Formula  Space group  System  Functional  Result
GaAl4AsSb4  #160  P substituting for Sb (site 3 of 4), 1 out of 28  GGA-PBEsol  substitution energy -0.72 eV
MgLaNi2Si2  #164  -  SevenNet-l3i5 (machine-learned potential)  bulk modulus 110 GPa
Ta2W  -  (001)-oriented film, ≈10-Å-thick layer  r2SCAN meta-GGA  density of states within about 0.2 eV of the Fermi level 0.651 states/eV per atom
WTe2 (tungsten ditelluride)  #187  nanosheet, layer number N = 1  rVV10  mean electron effective mass 0.32 m_e
In2S3  Pbam  P substituting for S (site 2 of 3), 1 in 24  rVV10  substitution energy 1.87 eV
GaAl4PSb4  #44  -  WC  theoretical smallest direct gap 0.470 eV
V3PdN  #166  S substituting for N, 1 out of 7  GGA-PBEsol  substitution energy 3.32 eV
Sr3CaSn2O8  Amm2  -  GGA-PBEsol  formation energy -2.48 eV/atom